| Compound | Space group | Theory | Remark | Conduction-band effective mass [m0] |
|---|---|---|---|---|
| NaCdSb | P63/mmc | rSCAN | - | 0.06 |
| NaH₂I | Pmmn | HLE16 | - | 0.53 |
| InGaBP3 | Imm2 | LMBJ | - | 0.43 |
| scandium lutetium oxide ScLuO₃ | P6̄m2 | LDA | - | 0.43 |
| MgAt₂ | P4₂/nmc | LDA | - | 0.16 |
| barium lead vanadium oxide BaPb₂V₆O₁₈ | C2 | N12 | - | 3.37 |
| Hg₂MnZnS₂Se₂ | P1 | r2SCAN+rVV10 | - | 0.11 |
| Na6S2Se | I4/mmm | r2SCAN | - | 0.30 |
| Tl₂TaSI₅ | I4mm | r2SCAN | - | 0.83 |
| BaSrSc2Se6 | Cm | r2SCAN | doubtful | 0.71 |
| potassium silver copper bromide KAgCu₂Br₄ | I222 | optB88-vdW | - | 0.47 |
| CsHgBrICl | P2₁/m | PBEsol+D3 | - | 0.46 |
| zinc zirconium oxide ZnZrO₃ | Pnma | optB88-vdW | - | 0.44 |
| Li-Lu-Ni-Sn compound LiLuNiSn | F4̄3m | OFR2 | - | 0.70 |
| BaSrAl2Ga2O8 | P-3 | r2SCAN+D4 | - | 0.40 |
| BaHBr2 | P2/m | r2SCAN+D4 | doubtful | 0.55 |
| cesium copper silicide CsCuSi₂ | P4₂/mmc | mTASK | - | 0.40 |
| CsCa4P2As | P4/mmm | PBEsol | - | 0.43 |
| Zn2Cl3Br | Pmm2 | LDA | - | 0.31 |
| lithium tantalum ruthenium germanide LiTaRuGe | F4̄3m | r2SCAN | - | 0.38 |
| GaAsSiS | P3m1 | HLE16 | - | 0.39 |
| CsCd₄P₂As | P4/mmm | HSE06 | doubtful | 0.12 |
| Pb₂Mg₂S₃Se | Pmm2 | TM | - | 0.47 |
| PbHg2ZnSe4 | Pm | PBEsol | - | 0.22 |